Calculated properties

DFT-r2SCAN gives a defect pair of In-site Sn and antisite Zn on the Ga sublattice in monoclinic GaInO4Zn (space group P2/m, #10) (with an ordered cation distribution, In sublattice site surrounded by 6 O at 2.19 Å on average, net spin moment 1 μB when the charge is +1 and 0 μB when it is 0) (remark: one charge would lose its carrier to a band; such values missed their lab check) an effective phonon energy (charge +1, along the +1/0 configuration coordinate) of 27 meV, a relaxation energy (charge 0, from the geometry of charge +1) of 0.38 eV, a Huang Rhys factor (charge 0, from the geometry of charge +1) of 7.2, an effective phonon energy (charge 0, along the +1/0 configuration coordinate) of 33 meV and an emission width at 0 K (electron capture at charge +1) of 0.36 eV.

HSE06 ΔSCF predicts that an Al atom (bonded to 5 O at 1.83 to 1.95 Å and 1 F at 2.10 Å; bonded to the added F; 2.3 Å into the amorphous Al2O3 from the interface) at a Ga dangling bond (backed by two As and one O) with added F (charge 0; at the interface) in a stack of Al2O3 on cation-terminated In0.5Ga0.5As(001) (remark: atoms' shifts narrowly missed their lab check; one small model of the interface; the alloy is an ordered stand-in; the frozen core made Al's shifts 12% off in test molecules) has a core-level Al 2p binding-energy shift (relative to the mean line inside the amorphous Al2O3 without the defect) of -0.31 eV.